Calculated properties

CCHCHC(O)CHC* → CCHCHCCHC* + O* on Rh(111) | harmonic transition-state theory on RPBE//rev-vdW-DF2 | log10 of the forward rate constant in s⁻¹ (200 °C): 4.7 | log10 of the forward rate constant in s⁻¹ (300 °C): 6.2 | log10 of the forward rate constant in s⁻¹ (400 °C): 7.2 | log10 of the backward rate constant in s⁻¹ (300 °C, per site at unit coverages): 3.5
surface reaction Mo(HCl)NCl3(ads) → MoNCl3(ads) + HCl(ads) on Mo/N-terminated β-Mo2N(001) | harmonic transition-state theory on r2SCAN+rVV10//rev-vdW-DF2 (remark: the same calculation in rev-vdW-DF2 missed its lab check on barriers; only an estimate, as no saddle converged) | log10 of the forward rate constant in s⁻¹ (200 °C): 9.8 | log10 of the forward rate constant in s⁻¹ (300 °C): 10.3 | log10 of the forward rate constant in s⁻¹ (400 °C): 10.7 | log10 of the backward rate constant in s⁻¹ (300 °C, per site at unit coverages): 6.4
the reaction Nb(N(CH3)2)* + H* → Nb* + HN(CH3)2* on Si-terminated NbSi2(10-12) | harmonic transition-state theory on RPBE//rev-vdW-DF2 | log10 of the forward rate constant in s⁻¹ (200 °C, per site at unit coverages): -8.1 | log10 of the forward rate constant in s⁻¹ (300 °C, per site at unit coverages): -4.5 | log10 of the forward rate constant in s⁻¹ (400 °C, per site at unit coverages): -1.9
reaction of adsorbed AlH(CH3)2I with adsorbed TiI3 to give adsorbed Ti(CH3)I3 and adsorbed AlH(CH3)I on Al-terminated γ-TiAl(110) | harmonic transition-state theory on rev-vdW-DF2 (remark: this method missed its lab check on barriers; an adsorbate has partly split; only an estimate, as no saddle converged) | log10 of the forward rate constant in s⁻¹ (200 °C, per site at unit coverages): 10.0 | log10 of the forward rate constant in s⁻¹ (300 °C, per site at unit coverages): 10.4 | log10 of the forward rate constant in s⁻¹ (400 °C, per site at unit coverages): 10.7
dissociation step *CHCHCHCHCH → *CHCHCH + *C2H2 on the (111) facet of NiSi terminated by both Ni and Si | harmonic transition-state theory on rev-vdW-DF2 (remark: this method missed its lab check on barriers) | log10 of the forward rate constant in s⁻¹ (200 °C): 4.3 | log10 of the forward rate constant in s⁻¹ (300 °C): 5.8 | log10 of the forward rate constant in s⁻¹ (400 °C): 7.0 | log10 of the backward rate constant in s⁻¹ (300 °C, per site at unit coverages): -0.1
CHCHCHCHCC* → CHCCHCHCC* + H* on Mo(110) | harmonic transition-state theory on optB88-vdW//rev-vdW-DF2 (remark: the same calculation in rev-vdW-DF2 missed its lab check on barriers) | log10 of the forward rate constant in s⁻¹ (200 °C): 11.0 | log10 of the forward rate constant in s⁻¹ (300 °C): 11.4 | log10 of the forward rate constant in s⁻¹ (400 °C): 11.7 | log10 of the backward rate constant in s⁻¹ (300 °C, per site at unit coverages): 2.4
the reaction O2* → 2 O* on Si-terminated Mo3Si(110) | harmonic transition-state theory on rev-vdW-DF2 (remark: this method missed its lab check on barriers; it probably has a faster way to split) | log10 of the forward rate constant in s⁻¹ (200 °C): 13.0 | log10 of the forward rate constant in s⁻¹ (300 °C): 13.1 | log10 of the forward rate constant in s⁻¹ (400 °C): 13.1 | log10 of the reaction probability per collision from the gas (300 °C): 0.0
the reaction CH3C(CH2)CC(CH2)CH3* → CH3C(CH)CC(CH2)CH3* + H* on Ru(10-11) | harmonic transition-state theory on rev-vdW-DF2 (remark: this method missed its lab check on barriers) | log10 of the forward rate constant in s⁻¹ (200 °C): 11.6 | log10 of the forward rate constant in s⁻¹ (300 °C): 11.9 | log10 of the forward rate constant in s⁻¹ (400 °C): 12.2 | log10 of the backward rate constant in s⁻¹ (300 °C, per site at unit coverages): 7.0
CH3CH2C_ads → CH3CHC_ads + H_ads step on the Ru/Si-terminated surface of CsCl-type RuSi(110) | harmonic transition-state theory on RPBE//rev-vdW-DF2 | log10 of the forward rate constant in s⁻¹ (200 °C): 8.4 | log10 of the forward rate constant in s⁻¹ (300 °C): 9.1 | log10 of the forward rate constant in s⁻¹ (400 °C): 9.7 | log10 of the backward rate constant in s⁻¹ (300 °C, per site at unit coverages): 9.5
AlBrI3(a) → AlI3(a) + Br(a) on Al3Sc(111)-Al/Sc | harmonic transition-state theory on rev-vdW-DF2 (remark: this method missed its lab check on barriers; a lower path, on which other bonds change too, may exist) | log10 of the forward rate constant in s⁻¹ (200 °C): 3.7 | log10 of the forward rate constant in s⁻¹ (300 °C): 5.3 | log10 of the forward rate constant in s⁻¹ (400 °C): 6.4 | log10 of the backward rate constant in s⁻¹ (300 °C, per site at unit coverages): -3.1
the reaction N(CH3)2* → CH3NCH2* + H* on Si-terminated hexagonal MoSi2(10-11) | harmonic transition-state theory on r2SCAN+rVV10//rev-vdW-DF2 (remark: the same calculation in rev-vdW-DF2 missed its lab check on barriers) | log10 of the forward rate constant in s⁻¹ (200 °C): 2.9 | log10 of the forward rate constant in s⁻¹ (300 °C): 4.7 | log10 of the forward rate constant in s⁻¹ (400 °C): 6.0 | log10 of the backward rate constant in s⁻¹ (300 °C, per site at unit coverages): 2.4
reaction TiF* → Ti* + F* on Si/Ti-terminated C54-TiSi2(131) (axes a < b < c) | harmonic transition-state theory on rev-vdW-DF2 (remark: this method missed its lab check on barriers) | log10 of the forward rate constant in s⁻¹ (200 °C): -0.1 | log10 of the forward rate constant in s⁻¹ (300 °C): 2.2 | log10 of the forward rate constant in s⁻¹ (400 °C): 3.9 | log10 of the backward rate constant in s⁻¹ (300 °C, per site at unit coverages): 6.5